{"formula": "reaction Ir(EtCp)(cod)* → Ir(cyclo[CCH2CH2CHCHCH2CH2CH])(EtCp)* + H* on Ir(211) precovered with 7.7 NH per nm²", "case": "1.82 nm² cell, cod: 1,5-cyclooctadiene", "xc": "r2SCAN+rVV10//rev-vdW-DF2", "remark": "the same calculation in rev-vdW-DF2 missed its lab check on clean surfaces' barriers; the clean surface was searched harder than the layer; it binds differently on the clean surface", "transition-state destabilization relative to the clean surface, both energies referenced to the gas (positive = less stable) [eV]": 4.40}
{"formula": "reaction Rh(acac)(cod)* → Rh(cyclo[CCH2CH2CHCHCH2CH2CH])(acac)* + H* on Rh(211) precovered with 1.1 acac per nm²", "case": "1.78 nm² cell, acac: acetylacetonate, cod: 1,5-cyclooctadiene", "xc": "optB88-vdW//rev-vdW-DF2", "remark": "the same calculation in rev-vdW-DF2 missed its lab check on clean surfaces' barriers; the clean surface was searched harder than the layer", "transition-state destabilization relative to the clean surface, both energies referenced to the gas (positive = less stable) [eV]": -0.07}
{"formula": "step Ru(CO)₅* + O* → Ru(CO)₄* + CO₂* on Ru(0001) with a preadsorbed O coverage of 5.0 nm⁻²", "case": "supercell area of 1.59 nm²", "xc": "r2SCAN+rVV10//rev-vdW-DF2", "remark": "the same calculation in rev-vdW-DF2 missed its lab check on clean surfaces' barriers; the barrier may be far too high, as the path may not begin at the reactant's lowest pose; the clean surface was searched harder than the layer; the clean surface's cell may differ in width; the clean surface's value is doubtful", "transition-state destabilization relative to the clean surface, both energies referenced to the gas (positive = less stable) [eV]": 2.51}